Simulation summary

Calculations on orthorhombic ScAsS in Pnma, No. 62 with r2SCANh yield a heat of formation of -1.49 eV atom⁻¹.

With r2SCAN+rVV10, we obtain for orthorhombic BeInI$_{3}$ in Pmma, No. 51 a heat of formation of -0.55 eV atom⁻¹.